DFT results

| Compound | Symmetry | Method | Result |
|---|---|---|---|
| hexagonal KAuSb | No. 194 | r²SCAN+rVV10 | max. atomic moment 0.08 μ_B; magnetization 0.03 T; magnitude of the spin polarisation P at the Fermi energy 32 %; E(lowest non-FM order) − E(FM) 12 meV per magnetic atom |
| orthorhombic TiRhP | No. 62 | r2SCAN | theoretical bandgap energy 0.00 eV |